Calculated properties

Compound, Symmetry, Case, Theory, Remark, Substitution energy E_sub [eV]
Ga4AlP3As2, R3m, "Si substituting for Ga (site 1 of 4), 1 in 16", WC, doubtful: it includes the strain energy of another functional's geometry, 1.20
BiSbOS2, #67, "selenium substituting for sulfur (Se_S) (4-fold site), 1 out of 12", DFT (LDA), doubtful: it includes the strain energy of another functional's geometry, 0.25
Mn3Co, #221, "iridium substituting for cobalt (Ir_Co), 1 out of 8", MACE-MPA-0 (machine-learned potential), -, -0.35
Hf2ZrNb2S10, #156, "vanadium substituting for niobium (site 1 of 2), 1 out of 6", r2SCAN+D3(BJ), "doubtful: the cells may be in different spin or electronic states, so their differences needn't come from the stated change", 0.14
alpha-CaF2, -, "titanium substituting for calcium (Ti_Ca), 1 out of 16", DFT-r2SCAN, -, 3.23
RbCu2VS4, #40, "thallium substituting for rubidium (Tl_Rb), 1 out of 4", r2SCAN+SOC, -, 2.27
Nb3Si2, #127, "lead substituting for niobium (Pb_Nb) (6-fold site), 1 out of 18", DFT-r2SCAN, -, 4.78
Mg2Pt9Ag, P4/mmm, "Zn substituting for Mg, 1 in 4", SOGGA11, -, 1.12